First-principles data

Calculations on a surface Ga atom (bonded to 3 O, and to Br of the adsorbate; 1.1 Å below the adsorbate-free surface's top heavy atom) beside reacted HBr (split into Br (on Ga) and H (on O)) on a-InGaZnO₄ functionalized with OH at 6.9 groups/nm² (surface coverage 0.86 nm⁻²) with r²SCAN ΔSCF on r²SCAN+rVV10 geometries (remark: its lab check passed, but had no case like this; one small patch, and a learned potential made the glass; the surface is metastable, as it has a lower form; other products may be lower) yield a core-level Ga 2p3/2 binding-energy shift (relative to the substrate's own line) of 0.73 eV, an initial-state part of the Ga 2p3/2 shift (relative to the substrate's own line) of 0.50 eV and a final-state (screening) part of the Ga 2p3/2 shift (relative to the substrate's own line) of 0.23 eV.